First-principles data

Ag, Ga_Ag by PBEsol (remark: this method missed its lab check) → V_rel -0.7 Å^3, slope of the defect formation energy versus biaxial strain in the (111) plane (tensile positive) 6 meV/%, strain coefficient of the formation energy for uniaxial stress along [100], tension positive 1 meV/%
baddeleyite-type HfO2, C_O–C_O pair, lowest-energy configuration for each charge state by HSE06 (remark: not checked against measurements) → defect relaxation volume for q = 0 8.0 Å^3, dE_f/dε for biaxial strain in the (001) plane, tension positive, q = 0 -44 meV/%, ∂E_form/∂ε for [100] uniaxial loading with free lateral relaxation, tensile strain positive, charge 0 23 meV/%
Au, V_Au–Ru_Au pair, in the most stable geometry along its diffusion pathway by PBEsol (remark: a rival form or path lies close; this method missed its lab check) → V_rel -10.5 Å^3
β-Si3N4, Ti_Si, lowest-energy configuration for each charge state by r2SCAN (remark: not checked against measurements) → charge-state -2 relaxation volume, Fermi level pinned to the valence band edge 11.7 Å^3, Ω_rel for q = -2 with EF at the conduction-band minimum 7.1 Å^3
zinc-blende SiGe (space group F-43m), interstitial Fe, an ordered alloy, in its lowest form at each charge by HSE06 (remark: not checked against measurements) → charge-state +1 relaxation volume, Fermi level pinned to the valence band edge 7.3 Å^3, Ω_rel for q = +1 with EF at the conduction-band minimum 4.5 Å^3, sensitivity of the defect formation energy to biaxial tensile strain in the (001) plane, charge state +1, electron chemical potential at the VBM -50 meV/%, strain derivative of the defect formation energy for uniaxial stress along [110] (tensile strain positive), charge state +1, EF at the VBM, minimum over defect orientations -28 meV/%, maximum strain derivative of the defect formation energy over orientations, uniaxial tension along [110], charge state +1, Fermi level at the VBM -20 meV/%
CaF2 (space group Fm-3m), O on F's site next to a vacancy of F, in the lowest form on its migration path by HSE06 (remark: not checked against measurements) → defect relaxation volume for q = 0 1.3 Å^3
3C-SiC (space group F-43m, no. 216), V_C–V_C pair, lowest-energy configuration for each charge state by r2SCAN (remark: not checked against measurements) → charge-state +2 relaxation volume, Fermi level pinned to the valence band edge -1.8 Å^3, Ω_rel for q = +2 with EF at the conduction-band minimum -2.7 Å^3, biaxial strain coefficient of the defect formation energy ((001) plane, tensile positive), lowest value over all orientations, charge state +2, Fermi energy at the valence-band edge 5 meV/%, largest (most positive) strain derivative of the formation energy among defect orientations, (001) biaxial tension, charge state +2, Fermi level at the valence band maximum 94 meV/%, strain derivative of the defect formation energy for uniaxial stress along [110] (tensile strain positive), charge state +2, EF at the VBM, minimum over defect orientations -121 meV/%, maximum strain derivative of the defect formation energy over orientations, uniaxial tension along [110], charge state +2, Fermi level at the VBM 127 meV/%
ZrSiO4 (space group I41/amd, no. 141), F_O, lowest-energy configuration for each charge state by DD-r2SCAN (remark: not checked against measurements) → charge-state +1 relaxation volume, Fermi level pinned to the valence band edge 1.0 Å^3, Ω_rel for q = +1 with EF at the conduction-band minimum 5.3 Å^3, sensitivity of the defect formation energy to biaxial tensile strain in the (001) plane, charge state +1, electron chemical potential at the VBM -21 meV/%, strain derivative of the defect formation energy for uniaxial stress along [100] (tensile strain positive), charge state +1, EF at the VBM, minimum over defect orientations -39 meV/%, maximum strain derivative of the defect formation energy over orientations, uniaxial tension along [100], charge state +1, Fermi level at the VBM 19 meV/%
rutile GeO2 (space group P42/mnm, no. 136), As_Ge, lowest-energy configuration for each charge state by r2SCAN (remark: not checked against measurements) → charge-state -1 relaxation volume, Fermi level pinned to the valence band edge 11.3 Å^3, Ω_rel for q = -1 with EF at the conduction-band minimum 3.0 Å^3, sensitivity of the defect formation energy to biaxial tensile strain in the (001) plane, charge state -1, electron chemical potential at the VBM -176 meV/%, strain derivative of the defect formation energy under uniaxial tension along [100], charge state -1, Fermi level at the VBM -46 meV/%
Al2Lu (space group Fd-3m, no. 227), Al_Lu by r2SCAN → relaxation volume in a 96-site supercell -5.7 Å^3, Bader charge on the Al antisite -0.06 e
bixbyite In2O3 (space group Ia-3), Al on In's site next to N on O's site, in its lowest form at each charge by HSE06 (remark: not checked against measurements) → charge-state +1 relaxation volume, Fermi level pinned to the valence band edge -8.6 Å^3, Ω_rel for q = +1 with EF at the conduction-band minimum -2.7 Å^3, biaxial strain coefficient of the defect formation energy ((001) plane, tensile positive), lowest value over all orientations, charge state +1, Fermi energy at the valence-band edge 45 meV/%, largest (most positive) strain derivative of the formation energy among defect orientations, (001) biaxial tension, charge state +1, Fermi level at the valence band maximum 171 meV/%, strain derivative of the defect formation energy for uniaxial stress along [110] (tensile strain positive), charge state +1, EF at the VBM, minimum over defect orientations -6 meV/%, maximum strain derivative of the defect formation energy over orientations, uniaxial tension along [110], charge state +1, Fermi level at the VBM 94 meV/%
C54 TiSi2, Co_Ti by RPBE (remark: not checked against measurements) → V_rel -7.2 Å^3, slope of the defect formation energy versus biaxial strain in the (001) plane (tensile positive) 102 meV/%, strain coefficient of the formation energy for uniaxial stress along [100], tension positive 61 meV/%
C (space group Fd-3m, no. 227), Sb_C, lowest-energy configuration for each charge state by HSE06 → defect relaxation volume for q = 0 17.4 Å^3, dE_f/dε for biaxial strain in the (001) plane, tension positive, q = 0 -899 meV/%, dE_f/dε for uniaxial stress ∥ [110] (ε > 0 in tension, q = 0, min. over orientations) -508 meV/%, strain derivative of the defect formation energy for uniaxial stress along [110] (tensile strain positive), charge state 0, maximum over defect orientations -382 meV/%
alpha-Al2O3 (space group R-3c), vacancy of O next to interstitial H, in its lowest form at each charge by r2SCAN (remark: not checked against measurements) → charge-state -1 relaxation volume, Fermi level pinned to the valence band edge 4.6 Å^3, Ω_rel for q = -1 with EF at the conduction-band minimum -3.4 Å^3, sensitivity of the defect formation energy to biaxial tensile strain in the (001) plane, charge state -1, electron chemical potential at the VBM -284 meV/%, strain derivative of the defect formation energy for uniaxial stress along [100] (tensile strain positive), charge state -1, EF at the VBM, minimum over defect orientations -158 meV/%, maximum strain derivative of the defect formation energy over orientations, uniaxial tension along [100], charge state -1, Fermi level at the VBM -13 meV/%
hexagonal La2O3 (space group P-3m1), Ge on La's site, in its lowest form at each charge by HSE06 (remark: not checked against measurements) → charge-state -1 relaxation volume, Fermi level pinned to the valence band edge 5.6 Å^3, Ω_rel for q = -1 with EF at the conduction-band minimum 4.8 Å^3, sensitivity of the defect formation energy to biaxial tensile strain in the (001) plane, charge state -1, electron chemical potential at the VBM -30 meV/%, strain derivative of the defect formation energy for uniaxial stress along [100] (tensile strain positive), charge state -1, EF at the VBM, minimum over defect orientations -14 meV/%, maximum strain derivative of the defect formation energy over orientations, uniaxial tension along [100], charge state -1, Fermi level at the VBM 0 meV/%
GaAs, As_Ga, lowest-energy configuration for each charge state by r2SCAN → defect relaxation volume for q = 0 11.5 Å^3, dE_f/dε for biaxial strain in the (001) plane, tension positive, q = 0 -59 meV/%, ∂E_form/∂ε for [110] uniaxial loading with free lateral relaxation, tensile strain positive, charge 0 -29 meV/%